First-principles data

- diamond-cubic Ge (space group Fd-3m), Sb on Ge's site next to a vacancy of Ge, at the measured lattice, charge 0, spin 1/2, about Cs symmetry, nucleus: Ge with 4 Ge at 2.45 to 2.47 Å, 4.09 Å from the atom with the most spin: hybrid DFT (HSE06) (remark: the isotropic part lacks core polarization) principal HFCC A(⁷³Ge), smallest in magnitude -13.3 MHz, ⁷³Ge hyperfine principal value A$_{2}$ (ordered by magnitude) -13.7 MHz, germanium-73 hyperfine interaction along the principal axis of strongest coupling -19.8 MHz